DFT results

Within PET-OMat-S (machine-learned potential), BePbCd2S4 (I-42m, No. 121) is found to have a volume per atom of 24.2 Å³/atom. Within DFT (LDA), NbMoNi4Si6 (Pm) is found to have an E_form of -0.39 eV/atom. Sc2C (I4_1/amd, No. 141) (on the lattice of Sc2O) was studied in DFT-r2SCAN (remark: doubtful), where its ab-plane electron-phonon resistivity at room temperature equals 70.98 μΩ-cm, its ρ_ph(300 K) along c equals 68.81 μΩ-cm, its electron-phonon interaction constant lambda equals 0.213 and its electronic mean free path at room temperature equals 4.533 nm. Sr4Pd3PtAs4 (C2, No. 5) was studied in DFT-r2SCAN, where its average nearest-neighbor distance around Pt (CN = 3) equals 2.478 angstrom and its average nearest-neighbor distance around Pd (CN = 3) equals 2.505 angstrom. HfCr5Ga2 (P-4m2) was studied in MACE-MPA-0 (machine-learned potential), where its c44 equals 80.35 GPa, its polycrystalline Poisson's ratio ν (Hill average) equals 0.264, its polycrystalline longitudinal sound velocity equals 5.582 km/s, its transverse elastic wave velocity in the polycrystal equals 3.163 km/s and its elastic Debye temperature θ_D equals 440.1 K. HfTiAg2 (P4mm, No. 99) was studied in WC, where its theoretical E_gap equals 0.00 eV. HfRhPtIn (I-4m2, No. 119) was studied in PET-OMat-S (machine-learned potential), where its Hill shear modulus equals 65.53 GPa, its Young's modulus E in the Hill approximation equals 174.3 GPa, its c11 equals 219.5 GPa, its c12 equals 141.8 GPa, its c13 equals 139.3 GPa and its c33 equals 257.9 GPa. Within SevenNet-0 (machine-learned potential), ZnSiN2 (I-42d) (remark: without LO-TO splitting) is found to have an ω_max(Γ) of 838 cm^-1.